First-principles data

r²SCAN run on MnP-type platinum monogermanide (Pnma) finished: G = 63.0 GPa, Young's modulus (Y) = 167 GPa, transverse contraction ratio = 0.33, mass density = 13.5 g/cm^3, B = 160 GPa, universal anisotropic index = 0.23
r²SCAN run on Li2AuGe (F-43m) finished: G = 34.7 GPa, Young's modulus (Y) = 89.7 GPa, transverse contraction ratio = 0.29, mass density = 7.99 g/cm^3, B = 71.7 GPa, universal anisotropic index = 3.9